DFT results

At the RPBE//rev-vdW-DF2 level, the reaction CCN* → CN* + C* on Al/Co-terminated CoAl(110) shows a reaction barrier measured from the adsorbed reactant of 1.41 eV.
According to LC-ωPBE-D3(BJ)/SMD//B3LYP-D4, the H₂O₂ + Ge(OH)₃(OGeF₃) reaction yielding GeF₃(OOH) + Ge(OH)₄ in water (undissociated molecules at 1 mol/L in pure water, no explicit solvent) (remark: checked against only a few measurements) has a ΔG_rxn at 25 °C of 28.1 kJ mol⁻¹.